With r2SCAN+D3(BJ), we obtain for SiS2F5 (C2/m, monoclinic) a density of 2.740 g/cm^3, a mean distance to the closest neighbouring atom of 1.779 angstrom, a lattice constant b of 3.391 angstrom, a β (conventional cell) of 93.19 ° and an average distance from the S site to its 4 nearest neighbors of 2.417 angstrom.

Calculations on Li2TeI6 (R-3, rhombohedral) with PET-OMat-S+D3(BJ) (machine-learned potential) yield a lowest ω_opt(Γ) (< 0 if imaginary) of 54.62 cm-1.

Calculations on rhombohedral KNbO3 (R3m) (-2% biaxial strain in the (11-20) plane) with AM05 yield an energy relative to the unstrained structure of 8.795 meV atom⁻¹ and an average in-plane normal stress (+ tensile, − compressive) of -5.284 GPa.

With DFT (PBEsol), we obtain for YPt2Al3 (P6/mmm) an elastic stiffness constant C33 of 315.5 GPa, an elastic stiffness constant C44 of 77.09 GPa, an isotropically averaged Drude plasma energy of 5.182 eV, a basal-plane Drude plasma energy ħω_p of 4.878 eV, a free-carrier plasma energy in the c direction of 5.742 eV and a bulk resistivity × MFP, directional mean of 13.27 10⁻¹⁶ Ω m².